Computed values

compound  symmetry  case  theory  density of states within about 0.4 eV of the Fermi level [states/eV per atom]  spin polarisation near the Fermi level [%]  net spin moment of the cell [μB]  largest spin moment on one atom [μB]
intermetallic V2Co2Au  P4/mbm  neutral Co_V defect, 30 atoms/cell  PBEsol  0.979  -2.09  1.486  1.101
TaMn2Ge  P4/mmm  Ga substituting for Ge, 25% Ga  HSE06  0.424  -26.59  9.533  1.795